First-principles data

HISS predicts that Al6 As1 P2 Sb3 (P3m1) ((11$\bar{2}$0)-plane biaxial strain: -3%) has a volume of 23.9 A^3/atom.
RPA@r²SCAN predicts that Al3 In1 P3 Sb1 (P3m1) has a formation energy per atom of -0.50 eV atom⁻¹.
DFT-HSE06 predicts that Cu1 Ga1 I4 (I$\bar{4}$) has a calculated bandgap energy of 2.78 eV.
N12 predicts that AgRbK2OI2 (I4mm) has a minimum optical phonon frequency ω$_{min}$ at the Γ point (imaginary modes negative) of 10.79 cm^-1, an orientationally averaged electronic relative permittivity ε$_{r}$,∞ of 3.149, an orientationally averaged refractive index in the long-wavelength limit of 1.775 and a birefringence (n$_{e}$ − n$_{o}$) of 0.115.
DFT-HSE06 gives As1 Y1 Zn1 (P$\bar{6}$m2) (remark: doubtful: it includes the strain energy of another functional's geometry) a formation energy per atom of -0.85 eV atom⁻¹.
HSEsol predicts that Cu1 Ge1 Ti2 (P4/mmm) ((001)-plane biaxial strain: +0.5%) has a calculated bandgap energy of 0.00 eV.
DFT-HSE06 predicts that S1 Sn6 Te5 (P$\bar{3}$m1) ((10$\bar{1}$0)-plane biaxial strain: -1.5%) has a calculated bandgap energy of 0.00 eV.
DFT-PBEsol gives Na2 O5 Sn2 (C2/m) (remark: doubtful) an orientationally averaged electronic relative permittivity ε$_{r}$,∞ of 3.519 and an orientationally averaged refractive index in the long-wavelength limit of 1.876.
DFT-HSE06 gives Ge2 Ni2 Pd1 Ru1 (P4mm) a formation energy per atom of -0.38 eV atom⁻¹.
DFT-r2SCAN gives RuPtP (F-43m) a DOS near E$_{F}$ (about ±0.2 eV) of 0.328 states/eV per atom, an average electron speed at the Fermi level of 8.850 10⁵ m/s, an unscreened plasma energy averaged over polarisation directions of 6.971 eV and a direction-averaged resistivity scaling figure of merit (ρ$_{0λ}$) of 9.364 10⁻¹⁶ Ω m².
r²SCAN+D3(BJ)-ATM predicts that Ag2 Be1 Ge1 O4 (I$\bar{4}$) has a volume of 11.7 A^3/atom.
DFT (LDA) gives Ag1 Au1 Cu1 (I4mm) a calculated bandgap energy of 0.00 eV.
PET-OMat-S (machine-learned potential) predicts that Mg1 O4 Ti2 (Fd$\bar{3}$m) ((110)-plane biaxial strain: +2%) has a strain energy per atom of 6.307 meV atom⁻¹ and a ⟨σ$_{∥}$⟩ (tension positive) of 4.690 GPa.
PET-OMat-S (machine-learned potential) predicts that Ag2 Sb2 Sn1 (R$\bar{3}$m) (remark: doubtful: it relaxed to a cell whose proportions differ from the given one's by over 8%) has a volume of 25.1 A^3/atom.
MS1 gives Ir3 Mn1 (P4/mmm) ((110)-plane biaxial strain: +2.25%) (remark: not the ground state) a net spin moment of 0.00 μB/atom.
MGGAC predicts that MgTlCl3 (Pm-3m) has a calculated smallest valence-to-conduction band gap at the same k-point of 4.881 eV.